Simulation summary

When Ga4 In1 N5 [R3m, rhombohedral] is calculated with r²SCAN, the lowest q = 0 optical phonon frequency ν_opt (minus sign if imaginary) is 67.92 cm-1.

We ran r2SCAN+D3(BJ) on Mo3 S5 Te3 Ti1 [P3m1, trigonal] and found that its lowest q = 0 optical phonon frequency ν_opt (minus sign if imaginary) is 18.01 cm-1.

When Al2 As3 In5 P4 [R3m, rhombohedral] is calculated with GGA-PBEsol, the lowest q = 0 optical phonon frequency ν_opt (minus sign if imaginary) is 28.64 cm-1.

We ran GGA-PBEsol on CaIn2PbBr6 [R3] (+3% uniaxial strain along [0001], other dimensions held) and found that its lowest q = 0 optical phonon frequency ν_opt (minus sign if imaginary) is 34.95 cm-1, its mean electronic dielectric constant ε∞ is 4.351, its direction-averaged n(0) is 2.086 and its refractive index difference ne − no is -0.024.

When Ga1 Mn1 V1 [I4mm, tetragonal] (+1.5% uniaxial strain along [001], other dimensions held) is calculated with GGA-PBEsol, the lowest q = 0 optical phonon frequency ν_opt (minus sign if imaginary) is 180.4 cm-1.

We ran LDA on C2 Cu1 Rb1 [P4/mmm, tetragonal] and found that its lowest q = 0 optical phonon frequency ν_opt (minus sign if imaginary) is 38.70 cm-1.

We ran GGA-PBEsol on Mo1 Ru4 Ti3 [P4/mmm, tetragonal] and found that its lowest q = 0 optical phonon frequency ν_opt (minus sign if imaginary) is 85.52 cm-1.

When As1 In6 P4 Sb1 [Cm, monoclinic] is calculated with SevenNet-0 (machine-learned potential), the lowest q = 0 optical phonon frequency ν_opt (minus sign if imaginary) is 40.62 cm-1.

We ran HSE on Hg2 Mg1 Mn2 Te5 [Imm2, orthorhombic] (on the lattice of MgCd2Hg2Te5) and found that its lowest q = 0 optical phonon frequency ν_opt (minus sign if imaginary) is 23.04 cm-1.

When Ba1 Li1 Sb1 [P-6m2, hexagonal] is calculated with PET-MAD-S 1.6 (machine-learned potential), the lowest q = 0 optical phonon frequency ν_opt (minus sign if imaginary) is 79.39 cm-1.

When I1 K1 O3 [Pmn2_1, orthorhombic] is calculated with r²SCAN, the lowest q = 0 optical phonon frequency ν_opt (minus sign if imaginary) is -72.24 cm-1.

We ran GGA-PBEsol on Al1 Ga2 Sb1 Te3 [Cm, monoclinic] (on the lattice of Ga2AlAsTe3) and found that its lowest q = 0 optical phonon frequency ν_opt (minus sign if imaginary) is 23.43 cm-1.

When Ag2 Ga2 La1 Sr1 [P-3m1, trigonal] is calculated with HSE, the lowest q = 0 optical phonon frequency ν_opt (minus sign if imaginary) is 72.48 cm-1.

We ran PET-OMAD-S (machine-learned potential) on La1 N1 Rh2 Si2 [I4/mmm, tetragonal] and found that its lowest q = 0 optical phonon frequency ν_opt (minus sign if imaginary) is 87.34 cm-1.

We ran r²SCAN on Lu2ZnTiO6 [R-3] (on the lattice of La2ZnTiO6) and found that its lowest q = 0 optical phonon frequency ν_opt (minus sign if imaginary) is 102.4 cm-1, its mean electronic dielectric constant ε∞ is 4.775, its direction-averaged n(0) is 2.185 and its refractive index difference ne − no is 0.014.

We ran PET-MAD-S 1.6 (machine-learned potential) on Hf1 Mo2 N4 Nb1 [P2/m, monoclinic] and found that its lowest q = 0 optical phonon frequency ν_opt (minus sign if imaginary) is -185.8 cm-1.